With DFT (r2SCAN), we obtain for the (001) surface plane of margarosanite (PbCa2Si3O9) a surface energy σ of 0.24 J/m^2.
Calculations on Sn2Be2SbP3 (C2, no. 5) with hybrid DFT (HSE06) yield a theoretical energy band gap of 0.95 eV.
Calculations on Cu2AlBS4 (I-4) with DFT (r2SCAN) yield a net magnetic moment μ of 0.00 Bohr magnetons per atom.
With r2SCAN+rVV10, we obtain for a Zn4B6O13(321) slab (I-43m, no. 217) (remark: may be polar) a surface energy σ of 1.68 J/m^2.
With DFT (r2SCAN), we obtain for Zr2PtSi2 (C2/m) an enthalpy of formation of -1.09 eV per atom.
Calculations on HfSiO4 (hafnium silicate) (I4_1/amd, no. 141) with hybrid DFT (HSE06) yield a theoretical Eg (direct) of 7.63 eV and a theoretical band-gap energy (incl. SOC) of 7.24 eV. In the lab, HfSiO4 (amorphous) shows a band gap of 6.0 eV.
Calculations on ZnMg3S4 (Pmn2_1, no. 31) (wavelength: 355, thickness: 2000, diameter: 50, bias: 3, gap: HSE06, bands: semilocal) with a photodiode's simulation (drift-diffusion, with HSE06's gap and AMSET on r2SCAN's bands) (remark: for evenly absorbed light, since the calculation absorbs none) yield a photodiode cut-off frequency of 1.02 GHz and a saturation current density J_sat of 139.2 A/cm².
Calculations on TcSc2Ge2 (C2/m, no. 12) with DFT (r2SCAN) yield a density of 6.02 g/cc, an energy above the convex hull of competing phases of 69 meV/atom, an E_coh of 5.11 eV per atom and a density of states at the Fermi level of 0.47 per eV per atom.
With r2SCAN, with independent particles, we obtain for Cu7Rh (Fm-3m, no. 225) a k (film, λ = 365 nm) of 2.55 and an index of refraction of the film at 365 nm of 1.53.
Calculations on Na2SiO3 (Cmc21) with AMSET without the carriers' screening of phonons (r2SCAN's bands fitted to HSE06's, with spin-orbit coupling) yield a fraction of hole scattering due to polar phonons in the pure crystal at 600 K of 93 %, a best-to-worst-axis S²σ ratio at 600 K from AMSET, at the hole concentration that maximises the best-axis S²σ of 2.4, a maximum p-type power factor along the best axis at 600 K from AMSET of 1.8 μW/(cm K²), an AMSET electrical conductivity at 600 K for a hole concentration of 10¹⁹ cm⁻³ of 0.00 S/cm and a hole mobility at p = 10¹⁹ cm⁻³ and 600 K (AMSET) of 0.0 cm²/Vs.
With DFT (r2SCAN), we obtain for CrB-type tantalum monoboride a modulus of elasticity in shear of 228 GPa and a Young's modulus of 547 GPa.
With DFT-PBEsol, we obtain for rocksalt scandium monosulfide a square-wire resistivity ρ (w = 8 nm, T = 300 K) of 31.0 μΩ cm.
With DFT (r2SCAN), we obtain for MgMn6Ge6 (Cmmm) a modulus of elasticity in shear of 58 GPa and a Young's modulus of 138 GPa.
With r2SCANh, we obtain for Be2MgN2 (P-3m1, no. 164) a theoretical energy band gap of 5.51 eV.
Calculations on zincblende gallium arsenide with r2SCANh yield a net magnetic moment μ of 0.00 Bohr magnetons per atom.
Calculations on SrZnB2O5 (C2/c) with r2SCANh yield a net magnetic moment μ of 0.00 Bohr magnetons per atom.
With TASK, we obtain for NbNaN2 (R-3m, no. 166) a TASK-calculated energy separation between the lowest direct gap and the fundamental gap of 0.22 eV.
With r2SCAN+U+rVV10, we obtain for Ge2MoO6 (C2/c, no. 15) (remark: without LO-TO splitting) a highest-frequency Γ mode without LO–TO splitting of 983 cm^-1.
Calculations on wurtsalt ZrZnN2 with r2SCAN+rVV10 yield a density of 6.27 g/cc, an energy above the convex hull of competing phases of -53 meV/atom and an E_coh of 5.48 eV per atom.
With r2SCAN+rVV10, we obtain for SnCdCu2Te2Se2 (C2, no. 5) a density of 5.96 g/cc, an energy above the convex hull of competing phases of 24 meV/atom and an E_coh of 3.26 eV per atom.
With DFT-PBEsol, we obtain for TiHf3N4 (R-3m, no. 166) a bulk elastic modulus of 282 GPa.
With r2SCAN, from the optical spectrum, we obtain for Nb5HfC5 (C2/m, no. 12) a conduction-electron plasma energy of 3.55 eV.
With strained cells' levels (r2SCAN, without spin-orbit coupling), we obtain for InScS3 (Cmc2_1, no. 36) a deformation potential constant for holes of 1.7 eV.
Calculations on Rb2TeS (Pnma, no. 62) with hybrid DFT (HSE06) yield a theoretical Eg (direct) of 2.71 eV.